| formula | symmetry | method | result |
|---|---|---|---|
| Co2NPt2(112) surface | I4/mmm | r²SCAN | surface energy γ 1.6 J/m^2 |
| MnPtSi(210) surface | Pnma | r²SCAN | surface energy γ 1.4 J/m^2 |
| OSeZn2(102) surface | I-42d | r²SCAN | surface energy γ 0.5 J/m^2 |
| ordered Mg0.5Zn0.5Te(102) surface | I-42d | r²SCAN+rVV10 | surface energy γ 0.5 J/m^2 |
| gamma′-Ni3Ti | - | r²SCAN | density 8.16 g/cm3; E_compound − E_competing phases 17 meV atom⁻¹; cohesive energy per atom 5.11 eV/atom; density of states at the Fermi level 0.18 per eV per atom |
| CaY2Se4 | I-42d | r²SCAN+rVV10 | shear modulus 34 GPa; Young's modulus (Y) 86 GPa |
| Ga5LiNaNi3 | P4/nmm | r²SCAN+rVV10 | net magnetization 0.0 μB per atom |
| B4HfNb3Re2(001) surface | Amm2 | r²SCAN | surface energy γ 3.5 J/m^2 |
| Li3Sr2SbO6 | Fddd | r²SCAN | incompressibility 77 GPa |
| GePtZr(10-10) surface | P-62m | r²SCAN | surface energy γ 1.7 J/m^2 |
| wurtz-stannite CdCu2S4Si(110) surface | - | r²SCAN+rVV10 | surface energy γ 0.5 J/m^2 |
| Li2O3Si | Cmc21 | HSE06 | calculated direct band gap 7.50 eV |